Q: What does vdW-DF2 give for MeOH adsorbed on TiN(111), with a full layer of O in the places of the next N, and H on one O in three (molecularly adsorbed at 1.08 per nm²) (remark: not checked against measurements; an idealized termination)?
A: The adsorption energy (negative if bound) is -0.60 eV.

Task: estimate the PBEsol ΔSCF on r2SCAN+rVV10 geometries result for a C atom (in a molecule with no bond to the surface; bonded to 2 C and F; one of 2 alike) of intact adsorbed hexafluorobutadiene on amorphous SiO2 surface with OH at an areal density of 4.1 nm⁻² (surface coverage 0.69 nm⁻²) (remark: its lab check passed, but had no case like this; one small patch, and a learned potential made the glass; the surface is metastable, as it has a lower form).
Answer: core-level C 1s binding energy (from the vacuum level of the adsorbate-free surface, calibrated to one measured line) 293.29 eV

Q: What does rev-vdW-DF2 give for CH3C(O)2CHC(C)O* on Ru(10-11) (remark: this method missed its lab check)?
A: The formation energy (against CH4(g), H2O(g) and H2(g)) is 4.32 eV.

Task: estimate the DFT (r2SCAN) result for titanium disilicide (TiSi2) (space group Fddd) (C54 crystal, b axis shortest and c longest, stretched parallel to [110], all but the axial stress relaxed).
Answer: volume change (at 1% tensile strain) 0.8 %, volume change (at 2.5% tensile strain) 2.0 %, volume change (at 5% tensile strain) 4.2 %, volume change (at 7.5% tensile strain) 6.3 %, volume change (at 10% tensile strain) 8.3 % and volume change (at 12.5% tensile strain) 10.3 %

Task: estimate the ωB97M-V/SMD//B3LYP-D4 with 12 explicit outer waters result for H⁺ release from [Mn(HO2)(H2O)5]²⁺ yielding [Mn(O2)(H2O)4]⁺ + H2O in water (ligand, in any protonation state: peroxide) (remark: this method missed its lab check; the method's mean absolute error on like measurements is 1.6 log units; spin-contaminated).
Answer: pKa at 25 °C 1.9 and standard Gibbs energy of reaction at 25 °C 11.0 kJ/mol

Q: What does optB88-vdW//rev-vdW-DF2 give for WCl3* on W(110) (remark: the same calculation in rev-vdW-DF2 missed its lab check; some starts fell apart, so it may be short-lived)?
A: The adsorption energy (negative if bound) is -5.67 eV and the formation energy (against W(s), HCl(g) and H2(g)) is -4.01 eV.

Task: estimate the TASK result for interstitial H near the Si4O5N2/Si(001) interface (d = 0.5 Å into Si from interface 2, N-bonded (1) for q = +1, Si-bonded (1) for q = -1) (remark: one site in one model; shallow levels aren't counted; its depth differs with its charge).
Answer: stable charge with the Fermi level at the VBM of Si 1 e and stable charge with the Fermi level at the CBM of Si -1 e

Task: estimate the PBE0-D3(BJ)//ωB97X-D3(BJ) result for gaseous IrO2Cl (name: chlorodioxoiridium) (remark: not checked against measurements; the double hybrid and the other functionals disagree).
Answer: vertical ionization energy 10.54 eV

Task: estimate the PBE0-D3(BJ)//ωB97X-D3(BJ) result for the gas-phase ion-pair formation e⁻ + GeCl2(NCMe) → GeCl2⁻ + MeCN⁺ + e⁻ (NCMe: acetonitrile) (remark: not checked against measurements).
Answer: thermochemical threshold energy at 0 K 10.80 eV

Q: What does ωB97M-V//PBE0-D3(BJ) give for the gas-phase reaction CuCp2 + H2O → CuCp(OH) + CpH (remark: not checked against measurements)?
A: The reaction enthalpy at 298 K is 56.7 kJ/mol, the Gibbs energy of reaction at 298 K and 1 bar is 51 kJ/mol, the Gibbs energy of reaction at 500 K and 1 bar is 45 kJ/mol and the Gibbs energy of reaction at 700 K and 1 bar is 39 kJ/mol.

Q: What does scalar-relativistic ωB97M-V give for an isolated pair of neutral C and Se atoms (lowest electronic state found, relative to the separate atoms) (remark: not checked against measurements)?
A: The interaction energy (0.125 Å apart) is 9689.0 eV, the interaction energy (0.15 Å apart) is 6980.1 eV, the interaction energy (0.2 Å apart) is 3982.5 eV, the interaction energy (0.25 Å apart) is 2520.1 eV, the interaction energy (0.3 Å apart) is 1721.1 eV and the interaction energy (0.35 Å apart) is 1203.8 eV.

Task: estimate the DFT (r2SCAN) result for Hf on Ge's site at the 30° Shockley partial in germanium (Ge) (space group Fd-3m) (Burgers vector 1/6⟨112⟩, line along ⟨110⟩, glide plane (111), core structure: glide set, with its core atoms paired along the line, one defect per 16.1 Å of line) (remark: this method missed its lab check in Si).
Answer: binding energy to the dislocation (positive if they attract, charge 0) 1.05 eV

Q: What does LAK on r2SCAN geometries give for an O atom (bonded to 1 In and 2 Ga; to 1 In and 3 Ga without the defect; 3.13 Å from the defect) at interstitial H (charge +1; as a hydroxyl; nearest metals In at 2.7 Å, Ga at 2.9 Å, In at 2.9 Å, Ga at 3.2 Å and Ga at 3.3 Å) in amorphous indium gallium zinc oxide with an atomic ratio of In:Ga:Zn = 1:2:1 (remark: such values missed their lab check; a learned potential made the glass; includes a lasting rearrangement of the glass)?
A: The quadrupole coupling C_Q of ¹⁷O is 4.90 MHz.

Q: What does hybrid DFT (HSE06) give for B on O's site in rutile GeO2 (space group P42/mnm) (remark: an unsure finite-size correction; the host's gap may be too narrow)?
A: The transition level above valence band (+5/+3) is 2.03 eV and the transition level below conduction band (+5/+3) is 1.78 eV.

Q: What does DFT (r2SCAN) give for Cd on Hf's site in monoclinic HfO2 (space group P21/c)?
A: The Bader charge of the Cd atom (defect charge 0) is 1.37 e and the Bader charge of the Cd atom (defect charge -2) is 1.37 e.

Task: estimate the rev-vdW-DF2 result for gaseous Ta2Br10 in the saturated vapor over solid Ta2Br10 (molecular solid crystallizing in C2/m, primitive cell containing 3 formula units) (remark: this method missed its lab check on differences between like compounds; melting and decomposition are ignored; this functional's sublimation energies depend on the pseudopotentials).
Answer: mole fraction (at the temperature where the vapor pressure is 1 Torr) 1.3e-05

Q: What does rev-vdW-DF2 give for Cp adsorbed on Al-terminated θ-CuAl2(001) precovered with 10.9 Al per nm² (A = 1.46 nm²)?
A: The shortest bond from adsorbate C to surface Al is 2.18 Å and the longest C-C bond length within the adsorbate is 1.45 Å.

Task: estimate the DFT (LDA) result for polar orthorhombic (Pca21) HfO2 with La on 6.25% of the cation sites and compensating vacancies on 1.56% of the O sites ((001) film at -3% biaxial strain, one quasi-random Hf30La2O63 cell, single domain, axis 1 the long one and 3 along the polarization as counted from fluorite) (remark: not checked against measurements).
Answer: piezoelectric constant e31 -0.62 C/m², piezoelectric constant e32 -1.54 C/m², piezoelectric constant e15 0.10 C/m² and piezoelectric constant e24 0.78 C/m²

Task: estimate the PBE0-D4//rev-vdW-DF2 result for solid Cu(C10H19N2)2 (C10H19N2 has SMILES C[N-]C(C)=CC(C)=NCC(C)C) (molecular solid crystallizing in C2/c, primitive cell containing 2 formula units) (remark: the same calculation in rev-vdW-DF2 missed its lab check on differences between like compounds).
Answer: static sublimation energy (no vibrations) 114.8 kJ/mol, sublimation enthalpy at 298 K (estimated as the static energy minus 2RT) 109.8 kJ/mol and D4 dispersion part of the static sublimation energy 133.7 kJ/mol

Q: What does r2SCAN+rVV10//rev-vdW-DF2 give for Cl transfer from adsorbed cyclo[CH(SiCl2)CHCHCHCH] to the Si-terminated RhSi(011) surface (MnP type, indexed with b < a < c) to form adsorbed cyclo[CH(SiCl)CHCHCHCH] (remark: not checked against measurements)?
A: The reaction energy (each species adsorbed separately) is 0.17 eV.

Q: What does r2SCAN ΔSCF on r2SCAN+rVV10 geometries give for an F atom (bonded to C; F-C 1.34 Å; one of 3 alike) of intact adsorbed hexafluoroacetylacetone (enol) on bare a-InGaZnO4 (surface coverage 0.86 nm⁻²) (remark: its lab check passed, but had no case like this; one small patch, and a learned potential made the glass; at best metastable, as a reacted form is lower; a bond of the surface opens)?
A: The core-level F 1s binding energy (from the vacuum level of the adsorbate-free surface, calibrated to one measured line) is 693.57 eV.

Task: estimate the rev-vdW-DF2//r2SCAN+rVV10 result for TiF4 adsorbed on bare α-Al2O3(0001) (coverage 0.73 per nm², intact) (remark: not checked against measurements; partly dissociated, with a bond stretched by over 18%).
Answer: adsorption energy (negative if bound) -3.98 eV

Q: What does HISS give for N on O's site in amorphous In-Zn oxide (In:Zn = 1:2) (at an O site originally bonded to Zn at 1.95 Å, Zn at 1.98 Å, In at 2.17 Å, In at 2.28 Å, Fermi level at the conduction band minimum, against ½N2 and ½O2) (remark: a learned potential made the glass; not checked against measurements, and a related check on crystals missed; one site in one model)?
A: The formation energy (charge +1) is 6.01 eV and the formation energy (charge -1) is 4.44 eV.

Q: What does r2SCAN (VASP) give for Zr on Au's site at the intrinsic stacking fault on (111) in gold (Au) (space group Fm-3m) (remark: this method missed its lab check)?
A: The change in the fault energy per 1% of sites (estimated for a dilute random solution) is 3.3 mJ/m².

Q: What does DFT (r2SCAN) give for a Ga atom (bonded to 4 O; 3.96 Å from the defect) (the lower in shift of 2 such) at an O vacancy holding two H (charge 0; as two H on metals; the missing O was bonded to 3 In and 1 Zn; nearest metals In at 2.1 Å, Zn at 2.3 Å, In at 2.5 Å, In at 2.6 Å and Zn at 3.4 Å) in amorphous indium gallium zinc oxide with an atomic ratio of In:Ga:Zn = 1:1:2 (remark: not checked against measurements; a learned potential made the glass; includes a lasting rearrangement of the glass; with the core hole its sign may differ)?
A: The initial-state Ga 1s binding-energy shift (relative to its element's mean in the defect-free film) is -0.19 eV and the initial-state Ga 1s binding-energy shift (relative to the same atom without the defect) is -0.12 eV.

Task: estimate the rev-vdW-DF2 result for MoOCl3 adsorbed on Mo(321) (remark: this method missed its lab check; some starts fell apart, so it may be short-lived).
Answer: adsorption energy (negative if bound) -6.45 eV and formation energy (against Mo(s), HCl(g), H2O(g) and H2(g)) -6.87 eV

Q: What does ωB97X-D3(BJ) give for gaseous LaCl3(NCMe)⁻ (doublet, anion of: (acetonitrile)trichlorolanthanum)?
A: The La-Cl distance (center to ligand) is 2.677 Å, the La-N distance is 2.371 Å, the smallest Cl-La-Cl angle is 109 degrees, the largest Cl-La-Cl angle is 111 degrees, the smallest Cl-La-N angle is 108 degrees and the largest Cl-La-N angle is 109 degrees.

Task: estimate the hybrid DFT (HSE06) result for an As(i) center in sinoite (disilicon dinitride oxide) (remark: a lower state may be missing; the host's gap may be too narrow; this method missed its lab check).
Answer: transition level above valence band (+3/+2) 0.40 eV, transition level below conduction band (+3/+2) 6.20 eV, transition level above valence band (+2/+1) 1.66 eV, transition level below conduction band (+2/+1) 4.93 eV, transition level above valence band (+1/0) 3.34 eV and transition level below conduction band (+1/0) 3.26 eV

Task: estimate the DFT (r2SCAN) result for m-HfO2 (space group P21/c) with uncompensated oxygen vacancies at 1.56% of oxygen sites (Hf32O63 supercell in its lowest-energy orientation, clamped to the -2% biaxially strained (111) plane of the polar phase) (remark: not checked against measurements; the monoclinic phase is strongly distorted).
Answer: mean static permittivity (at fixed strain) 20.2, static permittivity normal to the film (at fixed strain, with its long axis at about 55° to the film's normal, its twofold axis at about 55° to the film's normal and the normal within its acute angle) 19.3, mean optical permittivity 4.68, lowest principal static permittivity (at fixed strain) 14.6, middle principal static permittivity (at fixed strain) 19.8 and highest principal static permittivity (at fixed strain) 26.1

Q: What does r2SCAN-D4/SMD//B3LYP-D4 give for acid hydrolysis of the Si–N bond in the silicon nitride cluster model Si(NHSiH3)(NH2)2-NH2 by H3O⁺ in aqueous solution (associative pathway, 3 additional explicit waters, etchant concentration 1 mol/L) (remark: this method missed its lab check)?
A: The Gibbs energy of the reactant complex relative to the separated reactants (25 °C) is -23.1 kJ/mol, the Gibbs energy of the first transition state relative to the separated reactants (Si-O forms, 25 °C) is -4.7 kJ/mol, the Gibbs energy of the first intermediate relative to the separated reactants (adduct, 25 °C) is -15.9 kJ/mol, the Gibbs energy of the second intermediate relative to the separated reactants (adduct, 25 °C) is -12.7 kJ/mol, the Gibbs energy of the third intermediate relative to the separated reactants (adduct, 25 °C) is -80.3 kJ/mol and the Gibbs energy of the fourth transition state relative to the separated reactants (Si-N breaks, 25 °C) is -51.4 kJ/mol.

Q: What does r2SCAN+rVV10 give for perovskite SrTiO3 with 1 substitutional Ca_Ti and 1 V_O in 4 formula units (lowest-energy configuration found, relaxed to zero stress, space group Cm) (remark: not checked against measurements; the perovskite cell is partly reconstructed)?
A: The largest displacement of O from its ideal site is 1.73 Å.

Task: estimate the r2SCAN+rVV10 + transition-state theory with a kT/h prefactor result for an O vacancy near the HfO2/SiO2/Si0.75Ge0.25(001) interface (Si0.75Ge0.25 strained to Si) (0.3 Å into the Si0.75Ge0.25 from interface 1, the upper (001) face of Si0.75Ge0.25 against SiO2, total charge 0, reaction: Si-Si + HF → Si-F + H-Si) (remark: one path at one site in one model; not checked against measurements).
Answer: log10 of the zero-point-corrected forward rate per second (at 125 °C) 0.1, log10 of the zero-point-corrected forward rate per second (at 400 °C) 5.5, log10 of the zero-point-corrected reverse rate per second (at 125 °C) -7.3 and log10 of the zero-point-corrected reverse rate per second (at 400 °C) 1.2